Calculated properties

Formula	System	Theory	Remark	Result
H2* → 2 H* on Rh(111)	-	rev-vdW-DF2	it probably has a faster way to split	H···H distance in the TS, breaking bond 1.17 Å; TS imaginary mode frequency with a frozen slab (absolute value) 669 cm⁻¹; net adsorbate charge at the transition state from Bader analysis 0.01 e
the reaction H2* + O* → OH* + H* on Si-terminated tetragonal WSi2(112)	-	rev-vdW-DF2	the surface itself rearranges	H···H distance in the TS, breaking bond 0.95 Å; length of the forming H-O bond in the transition state 1.34 Å; TS imaginary mode frequency with a frozen slab (absolute value) 1041 cm⁻¹; net adsorbate charge at the transition state from Bader analysis -1.56 e; ZPVE correction to the forward barrier height 0.04 eV
reaction H2* → 2 H* on Al/Ni-terminated NiAl(110) precovered with 7.5 Al(CH3) per nm²	A = 0.94 nm²	rev-vdW-DF2	the layer rearranges into a higher form than its reference, and a lower one may exist; a lower path, on which other bonds change too, may exist; DFT didn't follow the whole path	H···H distance in the TS, breaking bond 1.27 Å; TS imaginary mode frequency with a frozen slab (absolute value) 902 cm⁻¹; net adsorbate charge at the transition state from Bader analysis -0.29 e; ZPVE correction to the forward barrier height -0.01 eV
reaction H2* + O* → OH* + H* on Ru(10-11)	-	rev-vdW-DF2	-	H···H distance in the TS, breaking bond 1.01 Å; length of the forming H-O bond in the transition state 1.49 Å; TS imaginary mode frequency with a frozen slab (absolute value) 1042 cm⁻¹; net adsorbate charge at the transition state from Bader analysis -0.82 e; ZPVE correction to the forward barrier height -0.08 eV